r²SCAN gives ThRuHg (space group Cmcm, #63) a states at the Fermi level of 0.45 per eV per atom.
r²SCAN gives Pd4InSn (space group C2/m) a mean Bader charge (Pd) of -0.38 e, a mean Bader charge (In) of 0.78 e and a mean Bader charge (Sn) of 0.73 e.